Simulation summary

compound  case  method  remark  result
OH-terminated amorphous HfO2 (6.7 OH nm⁻²)  reaction O-H* + Hf(NEtMe)4 → O-Hf(NEtMe)3* + HNEtMe (Hf(NEtMe)4 = tetrakis(ethylmethylamido)hafnium) at a full inhibitor layer of (dimethylamino)trimethylsilane (bound by SiMe3(NMe2) + H* → SiC3H9* + C2H7N; 2.5 per nm²), 1.19 nm² of surface per supercell  HSE06-D3(BJ)//r²SCAN+rVV10  not checked against measurements; a surface atom is drawn up, over an unknown barrier; one patch of a glass that a learned potential made; other bonds change too  reaction energy to the fully separated products, referenced to the separated reactants 0.50 eV
CH3CCH(a) → CH3CC(a) + H(a) on the Ni(111) facet  -  optB88-vdW//rev-vdW-DF2  not checked against measurements  ΔE of reaction with adsorbates at infinite separation 0.28 eV
scission of surface-bound CH2CH(O)CHCH into surface-bound CH2CHO and C2H2 on Mo(110)  -  r²SCAN+rVV10//rev-vdW-DF2  not checked against measurements  ΔE of reaction with adsorbates at infinite separation -1.12 eV
otherwise clean Si(001)-2×1, with its top layer of Ge  reaction C(CH3)3* → H* + CH2C(CH3)2(g) (β-hydride elimination; the group's β H atom goes to a surface Ge atom that is two bonds from its site) at the two atoms of one dimer (Ge-C(CH3)3 and Ge-H), 2.36 nm² cell  HSE06-D3(BJ)//r²SCAN+rVV10  not checked against measurements; a state with two lone dangling bonds may have a lower, spin-polarized form  E_rxn, adsorbed final state, no desorption 0.94 eV